First-principles data

rev-vdW-DF2 gives the reaction Al(EtCp)Cl2* → AlCl2* + (EtCp)* on Al/Ru-terminated RuAl(110) an Al-C bond length in the transition state (breaking bond) of 2.74 Å, an abs(ν<sub>imag</sub>) at the TS, rigid slab of 154 cm-1, a transition-state net Bader charge of the adsorbate of -0.35 e and a ZPE difference between transition state and initial state of -0.04 eV. rev-vdW-DF2 gives the reaction Al(CH3)3* → Al(CH3)2* + CH3* on Mo(321) precovered with 5.4 Al per nm² (1.11 nm² cell) (remark: the barrier may be too low, as DFT didn't follow the whole path) an Al-C bond length in the transition state (breaking bond) of 2.21 Å, an abs(ν<sub>imag</sub>) at the TS, rigid slab of 147 cm-1, a transition-state net Bader charge of the adsorbate of -0.23 e and a ZPE difference between transition state and initial state of -0.01 eV. rev-vdW-DF2 predicts that the reaction Al(CH3)(Cp)* → Al(Cp)* + CH3* on Al-terminated D023-ZrAl3(110) has an Al-C bond length in the transition state (breaking bond) of 2.44 Å, an abs(ν<sub>imag</sub>) at the TS, rigid slab of 64 cm-1, a transition-state net Bader charge of the adsorbate of -0.78 e and a ZPE difference between transition state and initial state of -0.02 eV.